Calculated properties

| compound | space group | system | method | remark | result |
|---|---|---|---|---|---|
| bare MgO(100) surface | - | N atom (bonded to 2 C and Zr, and to Mg of the surface; one of 3 alike) of intact adsorbed Zr(NEtMe)4, adsorbate coverage of 0.71 per nm² | HSE06 ΔSCF on r2SCAN+rVV10 geometries | its lab check passed, but had no case like this | nitrogen 1s ionisation energy referred to the adsorbate-free surface's vacuum level after calibration against a single measured line 402.28 eV |
| methylated amorphous SiO₂ as a model for SiOCH, with 2.8 Si–CH₃ nm⁻² and 1.4 OH nm⁻² | - | reaction O-H* + Ru(EtCp)2 → O-Ru(EtCp)* + EtCpH (Ru(EtCp)2 = bis(ethylcyclopentadienyl)ruthenium) at a full inhibitor layer of (dimethylamino)dimethyl(octyl)silane (bound by SiMe2(nOct)(NMe2) + H* → SiC10H23* + C2H7N; 0.7 per nm²), slab cell with a surface area of 1.45 nm² | optB88-vdW//r2SCAN+rVV10 | not checked against measurements; one patch of a glass that a learned potential made; the slab may have a lower form | transition-state energy relative to the separated reactants 1.21 eV; transition-state energy relative to the adsorbed state 2.14 eV; change in transition-state energy due to the inhibitor (inhibited − uninhibited, most favorable site on each) 0.40 eV; reaction energy from the separated reactants to the adsorbed products 0.38 eV; ΔE_r for non-interacting reactants going to non-interacting products 2.22 eV |
| clean Mo(110) | - | ordered monolayer of the phosphonic acid C18H39O3P (R-PO(OH)2 → RPO3* + H2, R = octadecyl), 4.09 molecules/nm², 2 per cell | BEEF-vdW on rev-vdW-DF2 geometries | this kind of calculation missed its lab check; such changes were mostly too negative | change in work function after coating (Δφ) -1.32 eV |
| Y-substituted wurtzite GaN (8.33% cation-site substitution) | - | (0001) growth plane, +1% biaxial strain, disorder represented by a single quasi-random Ga₄₄Y₄N₄₈ supercell | r2SCAN+rVV10 | - | mean Born effective charge of Ga, ⊥ c 2.67 e; average cc component of the Born effective charge tensor of Ga 2.78 e; mean Born effective charge of Y, ⊥ c 3.19 e; average cc component of the Born effective charge tensor of Y 3.52 e; mean Born effective charge of N, ⊥ c -2.71 e; average cc component of the Born effective charge tensor of N -2.84 e |
| Mo(HN(CH3)2)(N(CH3)2)(NH) adsorbed on Mo/N-terminated β-Mo2N(001) | - | - | r2SCAN+rVV10//rev-vdW-DF2 | the same calculation in rev-vdW-DF2 missed its lab check | reaction energy to form it from solid molybdenum and gaseous CH₄, NH₃ and H₂ 1.65 eV |
| CCN* dissociation into CN* and C* on the Al/Ni-terminated NiAl(110) surface | - | - | harmonic transition-state theory on RPBE//rev-vdW-DF2 | - | log10 k_fwd (s⁻¹) at 200 °C -2.3; log10 k_fwd (s⁻¹) at 300 °C 0.4; log10 k_fwd (s⁻¹) at 400 °C 2.3; log10 of the backward rate constant in site⁻¹ s⁻¹ at 300 °C and unit coverages 3.9 |
| HBr-treated amorphous HfO₂ (bare before treatment, 2.5 HBr/nm² adsorbed) | - | removal of one surface atom as H2O(g), A = 1.20 nm² per surface cell | r2SCAN+rVV10 | not checked against measurements; a rebuilt layer, which a real surface needn't reach; an upper bound; one patch of a glass that a learned potential made | lowest-energy removal cost among the sites examined, any ligands taken off the surface 1.59 eV |
| InGaZnO₄ | P2/m | Mn dopant on a Ga site, Ga and Zn ordered in rows, charge 0, spin 2, about Cs symmetry, nucleus: Ga with 5 O at 1.87 to 2.18 Å, 3.33 Å from the atom with the most spin, mean of 2 alike | DFT-HSE06 | the isotropic part lacks core polarization | ⁶⁹Ga isotropic hyperfine coupling 11.4 MHz; Ga-69 dipolar hyperfine constant A_dip (A∥ = A_iso + 2A_dip) 0.69 MHz |